YCuAgSi2 in No. 119
functional: r²SCAN
position of the reflectivity dip: 530 nm
dip reflectivity R_dip: 44 %

ScRhAs in No. 189
functional: r²SCAN
real part of the relative permittivity at 633 nm: 8.5
imaginary part of the relative permittivity at 633 nm: 14

Mn3Be2Si4 in No. 15
functional: r²SCAN
magnetisation μ_0M: 0.12 T
DOS spin polarization at E_F: -100 %

Ti5In2Bi in No. 139
functional: r²SCAN
Fermi-level density of states g(E_F) in the presence of SOC: 0.64 per eV per atom

Cs2LiPS4 in No. 70
functional: HSE
calculated minimum vertical gap between the valence and conduction bands: 3.86 eV
calculated energy gap including spin-orbit interaction: 3.86 eV

KCu2AsS3 in No. 2
functional: r²SCAN
mean atomic volume: 20.6 Å³/atom

MnIn6Cl8 in R-3
functional: r2SCAN+U+rVV10 shifted to the HSE06 gap
ordinary index n_o at 589 nm (E ⊥ c): 2.37
refractive index along the c axis at 589 nm: 2.52

Nb12Ga3Ge in Pmmm
functional: r²SCAN
g(E_F): 1.57 per eV per atom

SrMgZn2 in P63/mmc
functional: r²SCAN
modulus of the magnesium nuclear quadrupole coupling e²Qq/h: 9.86 MHz
frequency of the uppermost Mg NQR line: 2.96 MHz
electric field gradient V_zz at Zn: 4.41 ×10²¹ V/m²
EFG asymmetry parameter η at the Zn site: 0.00
modulus of the zinc nuclear quadrupole coupling e²Qq/h: 13.0 MHz
frequency of the uppermost Zn NQR line: 3.90 MHz

La3Ni2Au2 in C2/m
functional: r²SCAN
mean atomic volume: 23.9 Å³/atom

Ca4RhIr in C2/c
functional: r²SCAN
bare Drude plasma energy: 2.66 eV
smallest principal Drude plasma energy ħω_p: 2.20 eV
lowest plasmon energy ħω_pl: 8.88 eV
plasmonic FOM (−Re ε/Im ε) at 633 nm: 0.13
solar absorptivity of the opaque material: 48 %
luminous transmittance T_lum for a 10 nm thin film: 36 %

C12H15IO6 in No. 4
functional: r2SCAN+rVV10
energy above the ground-state hull: 236 meV per atom
cohesive energy: 4.66 eV/atom
volumetric mass density: 2.09 g/cm3
heat of formation with spin-orbit effects included: -0.364 eV/atom

Ti10Nb4Ga in No. 12
functional: r²SCAN
Ti 3d orbital occupancy per atom: 2.9
normalized first moment of the occupied Ti 3d projected density of states about E_F: -1.20 eV
Nb 4d orbital occupancy per atom: 4.5
normalized first moment of the occupied Nb 4d projected density of states about E_F: -1.52 eV
Ga 4s orbital occupancy per atom: 1.2
normalized first moment of the occupied Ga 4s projected density of states about E_F: -6.75 eV

YInTe3 in No. 40
functional: r2SCAN shifted to the HSE06 gap + spin-orbit coupling
refractive index along the a axis at 589 nm: 3.42
index of refraction along b at a wavelength of 589 nm: 3.08
refractive index along the c axis at 589 nm: 3.57

RbNdS2 in No. 166
functional: r2SCAN+rVV10 shifted to the HSE06 gap
refractive index in the long-wavelength limit: 2.15
ε_inf: 4.64
589 nm refractive index: 2.26
optical anisotropy Δn in the long-wavelength limit: 0.103
double refraction for 589 nm light: 0.130
constringence: 14

MgPd4Sb in C2/m
functional: r²SCAN
interband imaginary permittivity ε″ at 0.5 eV: 67
interband imaginary permittivity ε″ at 0.75 eV: 38
interband imaginary permittivity ε″ at 1 eV: 28
interband imaginary permittivity ε″ at 1.25 eV: 17
interband imaginary permittivity ε″ at 1.5 eV: 14
interband imaginary permittivity ε″ at 2 eV: 12